Computed values

Na5BrI4 (I4/mmm), Se substituting for I (site 2 of 2), 1 in 12 / r2SCAN+D4 (remark: doubtful: it includes the strain energy of another functional's geometry) / ΔE$_{sub}$: 2.51 eV